DFT results

one-shot HSE06 on r2SCAN+rVV10 orbitals and geometries gives an unsupported 8-cation-layer HfO2 (110) slab cleaved from the monoclinic P21/c phase (top and bottom surfaces each with 1 × (3 O exchanged for 2 N) per 38 Å² cell) (remark: this method missed its lab check; the k-mesh can miss a band edge) a bulk-referenced ionization potential (average of the two surfaces) of 7.00 eV.
optB88-vdW//rev-vdW-DF2 predicts that the reaction CH3NC* → CH2NC* + H* on W(110) (remark: not checked against measurements) has a reaction energy at infinite separation of the adsorbed species of 0.07 eV.
B2GP-PLYP-D3(BJ)//ωB97X-D3(BJ) predicts that gaseous SiHEt (name: ethylhydridosilicon) has an adiabatic electron affinity EA_ad of 0.78 eV.
LAK on r2SCAN geometries predicts that an O atom (bonded to 2 In and 1 Ga at 1.86 to 2.15 Å) in non-crystalline InGaZnO4 formed by cooling at 270 kelvin per picosecond (quenched sample no. 1, free of defects) (remark: such values missed their lab check; a learned potential made the glass) has an oxygen-17 quadrupolar coupling C_Q of 3.39 MHz.
LAK on r2SCAN geometries predicts that an O atom (bonded to 2 In, 1 Ga and 1 Zn at 1.91 to 2.16 Å) in amorphous In-Ga-Zn oxide (In:Ga:Zn = 2:1:1) (defect-free, quenched sample 4) (remark: such values missed their lab check; a learned potential made the glass) has an oxygen-17 quadrupolar coupling C_Q of 0.42 MHz.
PW6B95-D3(BJ)//ωB97X-D3(BJ) gives the homogeneous gas reaction in which Zn(CH3)2 and BH3 swap ligands to yield ZnH(CH3) and BH2CH3 (remark: not checked against measurements) a ΔH_r(T = 298 K) of -29.5 kJ mol⁻¹.
CCSD(T)//ωB97X-D3(BJ) predicts that the formation of Al(CH3)2 and SiH3Cl from Al(CH3)2Cl and SiH3 via gas-phase abstraction has a ΔH_r(T = 298 K) of 61.9 kJ mol⁻¹.
r2SCAN+rVV10 predicts that restructured a-Si3N4 with NH2 and NH groups after substituting F for 3.4 NH2 groups per nm² (simulation cell with a 1.16 nm² cross-section parallel to the surface) (remark: one patch of a glass that a learned potential made) has an E_VBM − E_vac for the upper half of the slab of -6.43 eV and a LUMO level of the upper half of the slab relative to vacuum of -1.95 eV.
transition-state theory on rev-vdW-DF2//r2SCAN+rVV10 predicts that the reaction Hf(NMe2)4 → C8H23HfN4* + H* (by C-H scission; Hf(NMe2)4 = tetrakis(dimethylamido)hafnium) at a full inhibitor layer of benzenethiol (bound by PhSH → C6H5* + S* + ½ H2; 1.9 per nm²) on bare Ru(0001) slab (surface cell area 1.57 nm², p = 10 Pa) (remark: not checked against measurements; assumes that the H is carried off; the inhibitors move aside, over an unknown barrier; with estimated vibrations) has a lg(r_net / s⁻¹) per site, competing pathways excluded, T = 150 °C of -12.1, a lg(r_net / s⁻¹) per site, competing pathways excluded, T = 250 °C of -11.1 and a lg(r_net / s⁻¹) per site, competing pathways excluded, T = 350 °C of -10.3.
PBE0-D3(BJ)//ωB97X-D3(BJ) predicts that the gas-phase ion-pair formation e⁻ + GaMe2(NEt2) → GaMe2⁻ + NEt2⁺ (rearranged) + e⁻ (remark: not checked against measurements) has a 0 K thermochemical limit for the reaction of 7.51 eV.
r2SCAN-D4//ωB97X-D3(BJ) gives the gas-phase EI fragmentation SiFCl2 + e⁻ → [SiCl2]⁺ + F + 2e⁻ (remark: not checked against measurements) a 0 K thermochemical limit for the reaction of 14.22 eV.
LC-ωPBE gives a Ga dangling bond (backed by two As and one O) near the interface of Al2O3 on Ga-terminated GaAs(001) (0.5 Å into the GaAs from interface 2, the lower cation-terminated (001) face of GaAs against Al2O3, total charge 0, reaction: Ga• + H2O → Ga-OH + H) (remark: one path at one site in one model; the released atom ends up bonded, not free; the products have a lower arrangement; not checked against measurements) an energy of the reaction-path end point relative to the neutral dangling bond and H2O at infinite separation of -0.32 eV.
DFT-r2SCAN predicts that a Ga atom (neighbours O at 1.81, 1.86, 1.93 and 1.98 Å; nearest metal Ga at 2.94 Å; 4.92 Å from the defect) at an O vacancy (charge +1; the missing O was bonded to 3 Ga; nearest metals Ga at 1.8 Å, Ga at 1.8 Å, Ga at 1.9 Å, Ga at 3.4 Å and Ga at 3.5 Å) in amorphous Ga2O3 (remark: a learned potential made the glass; this form is never the stable one in HSE06) has a s-orbital spin population in the atom's PAW sphere of 0.002 electrons, a p-orbital spin population in the atom's PAW sphere of 0.002 electrons and an atomic d spin population ρ_d within the PAW radius of 0.001 electrons.
HSE06 on r2SCAN geometries gives an O atom (bonded to 1 In and 2 Ga; 3.42 Å from the defect) at an O vacancy (charge 0; the missing O was bonded to 1 In and 2 Ga; nearest metals Ga at 2.0 Å, In at 2.1 Å, Ga at 2.3 Å, In at 2.4 Å and In at 3.2 Å) in amorphous In-Ga-O with In:Ga = 2:1 (remark: such values missed their lab check; a learned potential made the glass) an oxygen-17 quadrupolar coupling C_Q of -2.68 MHz.
r2SCAN + spin-orbit coupling gives SrRh2As2 (I4/mmm) (r2SCAN structure) a ballistic conductance per unit area across the (001) plane of 0.445 ×10¹⁵ S/m², a ballistic conductance per unit area across the (100) plane of 0.494 ×10¹⁵ S/m², a ballistic conductance per unit area across the (110) plane of 0.523 ×10¹⁵ S/m², a ballistic conductance per unit area across the (101) plane of 0.498 ×10¹⁵ S/m² and a ballistic conductance per unit area across the (111) plane of 0.523 ×10¹⁵ S/m².
optB88-vdW//rev-vdW-DF2 predicts that the reaction Rh(CH2CHCH2)(CO)2* → Rh(CO)2* + CH2CHCH2* on Rh(211) (remark: this method puts whole depositions too far uphill) has a reaction energy at infinite separation of the adsorbed species of -0.42 eV.
optB88-vdW//r2SCAN+rVV10 predicts that the reaction [C11H19O2]* + MoCl5 → Cl* + [C11H19O2]MoCl4* at a full inhibitor layer of 2,2,6,6-tetramethyl-3,5-heptanedione (enol) (bound by Hthd + OH* → C11H19O2* + H2O; 1.4 per nm²), less one molecule per cell, on amorphous SiO2 with 4.1 OH/nm² (cell footprint 1.45 nm²) (remark: not checked against measurements; from a constrained structure, not a true saddle; one patch of a glass that a learned potential made; the slab has a lower form) has an apparent barrier (transition state vs. separated reactants) of 2.70 eV and an activation energy from the adsorbed state of 4.05 eV.
transition-state theory on r2SCAN+rVV10 gives the reaction [C4H12NSi]* + Ru(tmm)(CO)3 → [C4H12NSi]Ru(tmm)(CO)2* + CO (Ru(tmm)(CO)3 = tricarbonyl(trimethylenemethane)ruthenium) at a full inhibitor layer of bis(dimethylamino)dimethylsilane (bound by SiMe2(NMe2)2 + H* → SiC4H12N* + C2H7N; 1.8 per nm²) on amorphous Al2O3 with 7.2 OH per nm² (1.11 nm² cell, gas at 10 Pa) (remark: not checked against measurements; an unconfirmed saddle; one patch of a glass that a learned potential made; the slab has a lower form; with estimated vibrations) an Arrhenius activation energy of the surface reaction starting from the adsorbed state at 250 °C of 2.01 eV, a log10 of the forward prefactor in s⁻¹ at 250 °C, with the adsorbed state as the initial state of 12.0, a log10 of the surface reaction rate constant relative to the adsorbed state, k in s⁻¹, T = 250 °C of -7.4, a log10 k_r (reverse reaction, k_r in s⁻¹) at 250 °C of 6.1 and a log10 of the reaction probability per surface collision at 250 °C of -20.8.
CCSD(T)//ωB97X-D3(BJ) predicts that the removal of one oxygen atom from an isolated FNO molecule to leave NF (remark: not checked against measurements) has a bond strength (BDE, 0 K) of 5.73 eV.
a collision-limit estimate on ωB97M-V//PBE0-D3(BJ) gives the gas-phase reaction PMe2(nPr) → PMe2 + nPr (remark: not checked against measurements) a common logarithm of an upper bound on the high-pressure-limit rate constant in s⁻¹ at 200 °C of -13.5, a common logarithm of an upper bound on the high-pressure-limit rate constant in s⁻¹ at 300 °C of -7.7 and a common logarithm of an upper bound on the high-pressure-limit rate constant in s⁻¹ at 400 °C of -3.6.
RPBE + harmonic transition-state theory on rescaled r2SCAN geometries and vibrations gives H interstitial migration in NZr (Fm-3m) (quantum tunnelling not included) (remark: not checked against measurements) a log₁₀[D(100 °C)/(m² s⁻¹)] of -22.0, a log₁₀[D(400 °C)/(m² s⁻¹)] of -14.6, a log₁₀[D(800 °C)/(m² s⁻¹)] of -11.2, a diffusion E_a (local Arrhenius slope, 400 °C) of 1.23 eV and a log10 of the diffusion pre-exponential factor D_0 (m²/s) at 400 °C of -5.4.
DFT-r2SCAN predicts that one additional Zn atom in an amorphous SiO2 network carrying one OH group per six Si atoms (Fermi energy at midgap) (remark: not checked against measurements; the glass is a bond-switching model; no lower charge was tried) has an energetically favored charge state of 0.00 e.
r2SCAN+rVV10 gives InMe3 on the adsorbate-free Mo(110) surface (intact molecule, surface coverage 0.89 nm^-2) (remark: this method missed its lab check; partly dissociated, with a bond stretched by over 18%; at best metastable, as a reacted form is lower in r2SCAN+rVV10) an E_ad (negative values indicate attraction to the surface) of -2.11 eV.
DFT-r2SCAN predicts that C on Si's site next to interstitial O in 4H-SiC (P63mc) (4H polytype, charge 0, C1 symmetry, local vibrational mode: the 5th highest of 6, in a phonon gap) (remark: its lab check passed, but had no case like this) has a vibrational frequency in the harmonic approximation of 666 cm-1, a ¹⁸O-labelled mode wavenumber in the harmonic approximation (label replacing the ¹⁶O of the defect) of 665 cm-1 and a harmonic frequency with ¹³C substituted for ¹²C at the defect C atom of 662 cm-1.
ωB97M-V/SMD//B3LYP-D4 predicts that the cleavage of the Si–Si bond in the Si cluster model SiF3-Si(SiH3)3 by aqueous OH⁻ (explicit solvation by 3 further H2O, 1 mol dm⁻³ etchant, by an associative mechanism) (remark: this method missed its lab check) has a gas-phase electronic term ΔE‡_gas of the Gibbs energy of activation at 25 °C of 11.1 kJ mol⁻¹, an implicit-solvent correction to the activation free energy at 25 °C of 49.3 kJ mol⁻¹, a contribution of the zero-point energy change to the free energy of activation at 25 °C of -14.4 kJ mol⁻¹, a thermal enthalpy part of the Gibbs energy barrier at 25 °C of -2.1 kJ mol⁻¹ and an entropic barrier −TΔS‡ at 25 °C of 1.9 kJ mol⁻¹.
LAK gives O interstitial in a stack of monoclinic HfO2(001) between two TaC(001) electrodes (at a depth of 3.9 Å into the electrode from interface 2, 7.5×10¹³ cm⁻²) (remark: one site in one model) a Bader charge of the O atom of -1.34 e.
ωB97M-V//PBE0-D3(BJ) predicts that the gas-phase reaction GeH2Cl2 → GeHCl2 + H has a bond dissociation energy at 298 K (as an enthalpy) of 333.9 kJ mol⁻¹, a ΔG_r at 298 K and 1 bar of 297 kJ mol⁻¹, a ΔG_r at 500 K and 1 bar of 271 kJ mol⁻¹ and a ΔG_r at 700 K and 1 bar of 244 kJ mol⁻¹.
PBE0-D3(BJ) gives gaseous Mo(NtBu)2(OiPr)2 a Mo-L bond length (L bound through N) of 1.730 Å, a Mo-L bond length (L bound through O) of 1.887 Å, an IAO atomic charge at the Mo centre of 1.54 e and a Q_Bader of the central Mo of 2.45 e.
RPBE//rev-vdW-DF2 predicts that H2O adsorbed on Co(0001) (remark: the same calculation in rev-vdW-DF2 missed its lab check) has an adsorption energy, with more negative values meaning stronger binding of -0.05 eV.
r2SCAN+rVV10 predicts that HNMe2 adsorbed on Ge(100)-(2×1), with one OH and one H on each dimer, and every OH on the same side of the row (intact molecule, surface coverage 0.78 nm^-2) has an energy cost of deforming the surface to its adsorbed geometry of 0.14 eV, an E(adsorbate in adsorbed geometry) − E(relaxed free adsorbate) of 0.01 eV, an adsorbate-slab interaction energy, excluding deformation energies of -0.97 eV and a change in nonlocal dispersion energy on adsorption of -0.20 eV.
harmonic transition-state theory on RPBE//rev-vdW-DF2 predicts that the reaction CH3O* → HCHO* + H* on Si-terminated C49-TiSi2(021) (axes a < c < b) has a decadic logarithm of the forward rate coefficient in s⁻¹ at 200 °C of -6.5, a decadic logarithm of the forward rate coefficient in s⁻¹ at 300 °C of -3.3 and a decadic logarithm of the forward rate coefficient in s⁻¹ at 400 °C of -1.1.
rev-vdW-DF2 gives WCl6 on tetragonal WSi2(112) with Si termination (remark: some starts fell apart, so it may be short-lived) a nearest-neighbour Cl_ads–Si_surf distance of 2.17 Å and a maximum W–Cl bond distance in the adsorbate of 2.76 Å.